As measured, VCl2 (P-3m1) has a formation enthalpy of -452 kJ/mol, or -1.56 eV/atom (298 K). With r²SCAN+U, we obtain for VCl2 in C2/c a formation energy of -1.51 eV per atom.

Calculations on RbVO2 in I-42d with r²SCAN+rVV10 yield a formation energy of -2.25 eV per atom.